Simulation summary

Within DFT-HSE06, an O-site vacancy (V_O) in monoclinic LuBiO₃ (space group C2/c) (frac. coords [0.15, 0.04, 0.83], Wyckoff symbol 8f) (remark: further charges may be stable) is found to have a transition level above valence band (+2/0) of 2.98 eV, a transition level below conduction band (+2/0) of 1.12 eV, a transition level above valence band (0/-2) of 3.40 eV and a transition level below conduction band (0/-2) of 0.70 eV. Within r²SCAN+rVV10 with HSE06 band edges, Ga incorporated on the Ge sublattice (Ga_Ge) in layered monoclinic GeSe₂ (4e site (0.33, 0.69, 0.23)) is found to have a transition level above valence band (0/-1) of 0.61 eV and a transition level below conduction band (0/-1) of 1.82 eV. Within DD-RSH-CAM, Li incorporated on the Sr sublattice (Li_Sr) in tetragonal Sr₂GaTaO₆ (space group I4/m) (remark: further charges may be stable) is found to have a transition level above valence band (+1/-1) of 1.57 eV and a transition level below conduction band (+1/-1) of 5.41 eV. Within DFT-HSE06, a Tl-site vacancy (V_Tl) in monoclinic C₆H₃Cl₂OTl (space group P2₁/c) (remark: further charges may be stable) is found to have a transition level above valence band (0/-1) of 0.70 eV and a transition level below conduction band (0/-1) of 3.08 eV. Within DFT-HSE06, an O-site vacancy (V_O) in triclinic Rb₂Li₂SiO₄ (space group P1̄) (2i Wyckoff site with reduced coordinates (0.23, 0.21, 0.9)) (remark: further charges may be stable) is found to have a transition level above valence band (+2/+1) of 2.53 eV, a transition level below conduction band (+2/+1) of 3.20 eV, a transition level above valence band (+1/0) of 2.95 eV and a transition level below conduction band (+1/0) of 2.78 eV. Co on Mo's site in ErMoO4F (space group P21/c) was studied in DFT-HSE06 (remark: 4f levels left out), where its transition level above valence band (-2/-3) equals 4.04 eV and its transition level below conduction band (-2/-3) equals 1.20 eV. The Zn-Si pair (Zn_Ga–Si_Ga) in β-Ga₂O₃ was studied in DFT-HSE06, where its transition level above valence band (+1/0) equals 0.72 eV and its transition level below conduction band (+1/0) equals 3.47 eV. The Se self-interstitial (Seᵢ) in monoclinic Ba₃P₂Se₈ (space group P2₁/c) was studied in r²SCAN+rVV10 with HSE06 band edges, where its transition level above valence band (+2/0) equals 0.37 eV, its transition level below conduction band (+2/0) equals 1.66 eV, its transition level above valence band (0/-2) equals 1.56 eV and its transition level below conduction band (0/-2) equals 0.47 eV. Within DFT-HSE06, Cl incorporated on the S sublattice (Cl_S) in monoclinic ordered ZrSe₀.₅S₁.₅ (space group C2/m) (4i Wyckoff site with reduced coordinates (0.37, 0, 0.05)) is found to have a transition level above valence band (+1/0) of 1.33 eV and a transition level below conduction band (+1/0) of 0.01 eV. Interstitial Sb in wurtzite AlSb (space group P63mc) was studied in r²SCAN+rVV10 with HSE06 band edges, where its transition level above valence band (+1/0) equals 0.33 eV, its transition level below conduction band (+1/0) equals 1.31 eV, its transition level above valence band (0/-1) equals 0.85 eV and its transition level below conduction band (0/-1) equals 0.79 eV. Within DFT-HSE06, an interstitial Na atom (Naᵢ) in tetragonal perovskite BaTiO₃ (remark: By its imaginary polar vibration the perfect crystal would distort at 0 K, and these numbers are for the undistorted form) is found to have a transition level above valence band (+1/0) of 3.35 eV and a transition level below conduction band (+1/0) of 0.00 eV. Within r²SCAN with HSE06 band edges, Al incorporated on the Si sublattice (Al_Si) in tetragonal AgCuHgSiS₄ (space group I4̄) is found to have a transition level above valence band (0/-1) of 0.09 eV and a transition level below conduction band (0/-1) of 1.37 eV.